formula  system  theory  remark  result
pristine amorphous HfO2  reaction Ru(tmm)(CO)3 → Ru(tmm)(CO)2* + CO (Ru(tmm)(CO)3 = tricarbonyl(trimethylenemethane)ruthenium), 1.19 nm² surface unit cell  r2SCAN+rVV10  one patch of a glass that a learned potential made  qB(reacting O, TS) from Bader charge analysis -1.26 e; qB(reacting Ru, TS) from Bader charge analysis 0.93 e; qB(reacting C, TS) from Bader charge analysis 1.15 e
amorphous SiO2 with 4.1 OH per nm²  reaction O-[C3H9Si]* + NiCp2 → O-Ni(C5H5)* + [C3H9Si]C5H5 (NiCp2 = bis(cyclopentadienyl)nickel) at a full inhibitor layer of (dimethylamino)trimethylsilane (bound by SiMe3(NMe2) + H* → SiC3H9* + C2H7N; 2.8 per nm²), less one molecule per cell,, 1.45 nm² cell  r2SCAN+rVV10  an unconfirmed saddle; one patch of a glass that a learned potential made; the slab has a lower form  qB(reacting O, TS) from Bader charge analysis -1.63 e; qB(reacting Si, TS) from Bader charge analysis 2.93 e; qB(reacting Ni, TS) from Bader charge analysis 0.89 e; qB(reacting C, TS) from Bader charge analysis -0.47 e